First-principles data

r2SCAN+rVV10 run on otherwise H-passivated 4H-SiC(0001) surface with bilayer-high steps, reaction BH3(g) → BH2* + H* (dissociative adsorption) at two neighbouring atoms of a step's edge (bare C and bare C), in-plane supercell area 2.62 nm² finished: d(B–C) at the TS (bond formed) = 1.60 Å, d(H–C) at the TS (bond formed) = 2.80 Å, TS bond length of the B–H bond that is cleaved = 1.23 Å, lower bound on the imaginary frequency of the transition state = 422 cm-1